First-principles data

[PET-OMAD-S (machine-learned potential)] HfSnS4 [Imma]: minimum optical phonon frequency ω_min at the Γ point (imaginary modes negative) = 42.31 cm^-1
[MACE-MPA-0 (machine-learned potential)] InGaS2 [P4/mmm]: minimum optical phonon frequency ω_min at the Γ point (imaginary modes negative) = -59.45 cm^-1
[WC] Sb2SeTe2, 2D form: minimum optical phonon frequency ω_min at the Γ point (imaginary modes negative) = 46.44 cm^-1
[PET-OMat-S (machine-learned potential)] Ge4SeS3 [Pm-3m]: minimum optical phonon frequency ω_min at the Γ point (imaginary modes negative) = -134.9 cm^-1
[PBE] fluorite-type CoSi2 [Fm-3m], at 3 GPa: minimum optical phonon frequency ω_min at the Γ point (imaginary modes negative) = 334.9 cm^-1
[SevenNet-l3i5 (machine-learned potential)] PtPbSi [F-43m]: minimum optical phonon frequency ω_min at the Γ point (imaginary modes negative) = 31.93 cm^-1
[PBEsol] VS2, 2D form, uniaxial strain εyy = +3%, y in-plane and ⊥ shortest lattice vector: minimum optical phonon frequency ω_min at the Γ point (imaginary modes negative) = 237.4 cm^-1
[MACE-MPA-0 (machine-learned potential)] ferroelectric LiTaO3 [R3c]: minimum optical phonon frequency ω_min at the Γ point (imaginary modes negative) = 132.0 cm^-1